low-density amorphous structure of InGaZnO4 at 5.24 grams per cubic centimetre, In atom (bonded to 5 O; to 6 O without the defect; 3.89 Å from the defect) at interstitial H (charge -1; as H on metal; nearest metals Ga at 1.6 Å, In at 2.0 Å, Ga at 2.9 Å, Ga at 3.1 Å and Ga at 3.1 Å)
functional: DFT (r2SCAN)
remark: not checked against measurements; a learned potential made the glass; usually not the lowest form at this charge; without the cell's charged background, about 0.2 eV higher per unit of positive charge; with the core hole its sign may differ
initial-state contribution to the In 1s binding energy shift from the average over In atoms in the defect-free film: -0.01 eV
initial-state In 1s core-level binding energy shift relative to the same atom in the defect-free structure: -0.05 eV

amorphous SiO2 with 4.1 OH per nm², reaction C3H9Si* + H2 → C3H10Si + H* at a full inhibitor layer of hexamethyldisilazane (bound by SiMe3(NHSiMe3) + H* → SiC3H9* + SiC3H11N; 2.8 per nm²), 1.45 nm² cell, gas at 10 Pa
functional: transition-state theory on ωB97M-V//r²SCAN+rVV10
remark: r2SCAN+rVV10 missed its lab check on layers' densities and losses; one patch of a glass that a learned potential made; the slab has a lower form
Arrhenius activation energy of the reaction from the adsorbed state at 250 °C: 2.60 eV
log10 of the rate constant from the adsorbed state in s⁻¹ at 250 °C: -15.9
log10 of the reverse rate constant in s⁻¹ at 250 °C: -4.2
log10 k_des (k_des in s⁻¹) for the gaseous product at 250 °C: 12.8
log10 γ (γ = reaction probability per collision) at 250 °C: -27.6